Simulation summary

DD-PBE0 on HSE06 geometries gives an O vacancy defect in c-In₂O₃ (charge +1, spin 1/2, about C1 symmetry, nucleus: In with 6 O at 2.13 to 2.22 Å, 6.74 Å from the atom with the most spin) (remark: probably depends on the cell's size; the isotropic part lacks core polarization) an isotropic hyperfine coupling constant a_iso for ¹¹⁵In of 168 MHz and an axial hyperfine parameter b for indium-115 (with A∥ = a + 2b) of 1.84 MHz.

DD-PBE0 on HSE06 geometries predicts that a N-on-O substitution in GaInO₄Zn [No. 10] (Ga and Zn ordered in rows, charge 0, spin 1/2, on the O site with 2 Ga and 2 Zn at a mean 2.03 Å, about Cs symmetry, nucleus: In with 6 O at 2.14 to 2.22 Å, 3.22 Å from the atom with the most spin) (remark: the isotropic part lacks core polarization) has an isotropic hyperfine coupling constant a_iso for ¹¹⁵In of -25.2 MHz and an axial hyperfine parameter b for indium-115 (with A∥ = a + 2b) of -0.27 MHz.